HSE06 run on alpha-alumina, Au on the Al site (Au_Al), total magnetization (μB): 0 for q = +2, 1 for q = +1 finished: ε(2+/1+) − E_v = 1.84 eV, E_c − ε(2+/1+) = 6.27 eV
HSE06 run on monoclinic zirconia (space group P2₁/c), La on the Zr site complexed with N on the O site (La_Zr–N_O), most stable configuration of each charge state (remark: its two charges lie on unlike sites or axes; not checked against measurements) finished: ε(1+/0) − E_v = 2.09 eV, pressure dependence of the (+1/0) level above E_V, d(E_T − E_V)/dP = -8 meV/GPa, pressure dependence of the (+1/0) level depth below E_C, d(E_C − E_T)/dP = 4 meV/GPa
HSE06 run on ScAl₇N₈ (space group Cm), Ca on the Sc site (Ca_Sc), ordered alloy (remark: a lower state may be missing; the host's gap may be too narrow; not checked against measurements) finished: acceptor ionization energy (0/1-) = 1.33 eV, E_c − ε(0/1-) = 4.02 eV
HISS run on Si (silicon), substitutional Zn complexed with the C interstitial (Zn_Si–Cᵢ), total spin moment of 0 μB in the 0 charge state and 1 μB in the -1 charge state, with a metastable structure in the -1 charge state (remark: it has rearranged away from the named sites; the same atoms are lower as another defect; one charge would lose its carrier to a band; this method missed its lab check) finished: acceptor ionization energy (0/1-) = 1.46 eV, E_c − ε(0/1-) = -0.04 eV
PBEsol on r²SCAN geometries run on an extra W atom in amorphous Si2N2O, mean over cells' lowest sites (remark: not checked against measurements; a learned potential made the glass; the guest binds to a flaw of the glass in some cells; this method may prefer other sites) finished: ε(2+/1+) − E_v = 0.66 eV, ε(1+/0) − E_v = 1.23 eV
HSE06 run on monoclinic hafnium oxide (space group P2₁/c), Ca on the Hf site complexed with W on the Hf site (Ca_Hf–W_Hf), most stable configuration of each charge state (remark: not checked against measurements) finished: ε(1-/2-) − E_v = 3.99 eV, pressure dependence of the (-1/-2) level above E_V, d(E_T − E_V)/dP = 17 meV/GPa, pressure dependence of the (-1/-2) level depth below E_C, d(E_C − E_T)/dP = -16 meV/GPa
HSE06 run on ZnO (zinc oxide), Na on the Zn site complexed with a vacant O site (Na_Zn–Va_O), total magnetization (μB): 1 for q = 0, 0 for q = -1 (remark: one charge is never the lowest (negative U)) finished: acceptor ionization energy (0/1-) = 1.99 eV, E_c − ε(0/1-) = 0.56 eV
r²SCAN with HSE06 band edges run on cubic SrTiO3 (space group Pm-3m), Pd on Sr's site (remark: less sure for a partly filled d or f shell; a charge may not be stable; the host's gap is unsure) finished: acceptor ionization energy (0/1-) = 2.49 eV, E_c − ε(0/1-) = 0.84 eV, ε(1-/2-) − E_v = 2.73 eV, E_c − ε(1-/2-) = 0.60 eV
r²SCAN with HSE06 band edges run on YAG (Y3Al5O12) (space group Ia-3d), interstitial Cr (remark: a lower state may be missing; less sure for a partly filled d or f shell; the host's gap may be too narrow) finished: ε(2+/1+) − E_v = 4.52 eV, E_c − ε(2+/1+) = 1.73 eV, ε(1+/0) − E_v = 6.05 eV, donor ionization energy (1+/0) = 0.20 eV
HSE06 run on zircon-type ZrSiO₄, Pt interstitial (Ptᵢ) (remark: a lower state may be missing; spin-orbit coupling matters here, and is left out; less sure for a partly filled d or f shell; a charge may not be stable; the carriers may be the host's own; the host's gap may be too narrow; this method missed its lab check) finished: ε(2-/3-) − E_v = 6.30 eV, E_c − ε(2-/3-) = 0.16 eV
G0W0@r²SCAN + r²SCAN+rVV10 relaxation energies run on orthorhombic antimony trisulfide, Pd on the Sb site (Pd_Sb), 4c site, 5-fold coordinated by sulfur, average site–S distance 2.70 Å (remark: less sure for a partly filled d or f shell; not converged with the cell's size; not checked against measurements) finished: ε(1+/0) − E_v = 0.36 eV, acceptor ionization energy (0/1-) = 0.73 eV, ε(1-/3-) − E_v = 1.31 eV
r2SCAN run on AlAs (aluminum arsenide), O on the As site complexed with a vacant Al site (O_As–Va_Al), most stable configuration of each charge state (remark: the spin is unsure; not checked against measurements) finished: acceptor ionization energy (0/1-) = 0.54 eV, pressure dependence of the (0/-1) level above E_V, d(E_T − E_V)/dP = -13 meV/GPa, pressure dependence of the (0/-1) level depth below E_C, d(E_C − E_T)/dP = -7 meV/GPa
DD-RSH-CAM + a hydrogenic model with r²SCAN's band mass run on inverse spinel zinc orthostannate (space group P4₁22), Sc on the Zn site (Sc_Zn), 4a site, CN = 6 (O), d_avg = 2.13 Å (remark: less sure for a partly filled d or f shell; the host's gap may be too wide; this method missed its lab check) finished: ε(1+/0) − E_v = 4.75 eV, donor ionization energy (1+/0) = 0.03 eV
HSE06 run on HfZrO4 (space group P21), Cd on Hf's site, an ordered alloy (remark: the host's gap may be too narrow) finished: ε(0/2-) − E_v = 1.18 eV, E_c − ε(0/2-) = 4.55 eV
DD-RSH-CAM run on YAl3N4 (space group Cm), Pb on Al's site, an ordered alloy, on the 2a site with 4 N neighbours at a mean 1.96 Å (remark: spin-orbit coupling matters here, and is left out; a charge may not be stable; this method missed its lab check) finished: ε(2-/3-) − E_v = 4.10 eV, E_c − ε(2-/3-) = 0.16 eV
r2SCAN run on β-Si3N4 (space group P63/m), Ti on Si's site next to interstitial H, net spin 1 μB at charge 0 and 0 μB at charge -1, in a metastable form at charge 0 (remark: this method missed its lab check) finished: acceptor ionization energy (0/1-) = 1.06 eV, E_c − ε(0/1-) = 3.93 eV